Simulation summary

formula, space group, case, functional, remark, result
beta-silicon nitride, -, "Mn_Si, net spin 4 μB at charge -1 and 5 μB at charge -2", r2SCAN, such values missed their lab check, "relaxation energy (charge -1, from the geometry of charge -2) 0.73 eV; Huang Rhys factor (charge -1, from the geometry of charge -2) 9.0; effective phonon energy (charge -1, along the -1/-2 configuration coordinate) 71 meV; relaxation energy (charge -2, from the geometry of charge -1) 0.74 eV; Huang Rhys factor (charge -2, from the geometry of charge -1) 9.5; effective phonon energy (charge -2, along the -1/-2 configuration coordinate) 68 meV"
HfO2, Pca21, "Ta on Hf's site, net spin 0 μB at charge +1 and 1 μB at charge 0", DD-r2SCAN, such values missed their lab check, "relaxation energy (charge +1, from the geometry of charge 0) 0.98 eV; Huang Rhys factor (charge +1, from the geometry of charge 0) 18; effective phonon energy (charge +1, along the +1/0 configuration coordinate) 49 meV; relaxation energy (charge 0, from the geometry of charge +1) 0.95 eV; Huang Rhys factor (charge 0, from the geometry of charge +1) 18; effective phonon energy (charge 0, along the +1/0 configuration coordinate) 46 meV"
IGZO, P2/m, "Au_Ga, with its cations ordered, net spin 0 μB at charge 0 and 1 μB at charge -1", r2SCAN, from an extrapolated curve; such values missed their lab check, "relaxation energy (charge -1, from the geometry of charge 0) 1.17 eV; Huang Rhys factor (charge -1, from the geometry of charge 0) 64"
silicon, -, "Ge_Si-V_Si associate, net spin 1 μB at charge +1 and 0 μB at charge 0", HISS, the spin is unsure; a lower electronic state was found; from an extrapolated curve; such values missed their lab check, "relaxation energy (charge +1, from the geometry of charge 0) 0.58 eV; Huang Rhys factor (charge +1, from the geometry of charge 0) 40"
α-quartz silica, P3221, "C_O, net spin 1 μB at charge +1 and 2 μB at charge 0, in a metastable form at charge 0", DD-r2SCAN, one charge is never the lowest (negative U); such values missed their lab check, "relaxation energy (charge +1, from the geometry of charge 0) 2.58 eV; relaxation energy (charge 0, from the geometry of charge +1) 3.31 eV"